Simulation summary

Compound	Space group	System	Theory	Remark	Electron effective mass [m_e]
monoclinic KIBr	Cm, No. 8	-	DFT-PBEsol	doubtful	0.32
C4H5N3Se	P-1	-	HSE03+SOC	-	1.86
orthorhombic LiO<sub>2</sub>Cl	Cmcm, No. 63	-	DFT (LDA)	doubtful: it relaxed to a cell whose proportions differ from the given one's by over 8%	1.14
monoclinic CaMg<sub>2</sub>S<sub>3</sub>	C2/m, No. 12	-	DFT-PBEsol	doubtful	0.44
cubic NaSrHgBi	F-43m, No. 216	-4.5% biaxial (001) strain at constant perpendicular cell length	GLLB-SC	-	0.22
hexagonal RbIn<sub>2</sub>TlSe<sub>4</sub>	P-6m2, No. 187	-	DFT-HSE06	-	0.30
Nb2Rh2GaBi	I-42d	-	r2SCAN+rVV10	doubtful	0.24
orthorhombic ordered CdSe<sub>0.125</sub>Te<sub>0.875</sub>	Pmm2, No. 25	-	DFT-HSE06	-	0.10
tetragonal ordered Cd<sub>0.4</sub>Zn<sub>0.6</sub>Se	I-4m2, No. 119	+3.6% biaxial strain parallel to (001)	DFT-HSE06	-	0.12
CsKPdSi2	P3m1	on the lattice of CsRbPdSi2	HSE12	-	0.36
tetragonal CS<sub>2</sub>	P4<sub>2</sub>/mnm, No. 136	-	optB88-vdW	doubtful	1.20
Sc4SnSb2Se	I-42m	-	SCAN	doubtful	2.06
orthorhombic InSbSe<sub>3</sub>	Cmc2<sub>1</sub>, No. 36	-	r2SCAN+D3(BJ)	-	0.27
monoclinic C<sub>8</sub>H<sub>18</sub>N<sub>4</sub>O<sub>6</sub>	P2<sub>1</sub>/c, No. 14	at 0.5 gigapascals	r2SCAN+rVV10	-	4.40
rhombohedral Li<sub>3</sub>AuS<sub>2</sub>	R32, No. 155	-	HSE12s	-	0.63
rhombohedral MgSc<sub>2</sub>HfO<sub>6</sub>	R3, No. 146	-	MS0	doubtful	2.15